Computed values

We ran detailed balance with unit sticking on RPBE//rev-vdW-DF2 on CH3C(O)NCH2 adsorbed on Ru(0001) (remark: the same calculation in rev-vdW-DF2 missed its lab check on binding energies) and found that its log10 of the desorption rate constant in s⁻¹ at 200 °C is 3.4, its log10 of the desorption rate constant in s⁻¹ at 300 °C is 6.1 and its log10 of the desorption rate constant in s⁻¹ at 400 °C is 8.0.
When AlH2(Me-amd) adsorbed on Al/Rh-terminated RhAl(110) (Me-amd: N,N'-dimethylacetamidinate) is calculated with detailed balance with unit sticking on optB88-vdW//rev-vdW-DF2 (remark: the same calculation in rev-vdW-DF2 missed its lab check on binding energies), the log10 of the desorption rate constant in s⁻¹ at 200 °C is -16.5, the log10 of the desorption rate constant in s⁻¹ at 300 °C is -10.6 and the log10 of the desorption rate constant in s⁻¹ at 400 °C is -6.5.